compound; case; method; remark; average ionization potential of the two surfaces [eV]
self-standing CeO₂(111) film of 6 cationic layers derived from the bulk Fm-3m fluorite structure; 1×2, bare, 1 Hf for Ce per cell (102 Å²), dopants in the middle layers of the film; one-shot HSE06 on r2SCAN+rVV10 orbitals and geometries; "not checked against measurements; the k-mesh can miss a band edge"; 7.14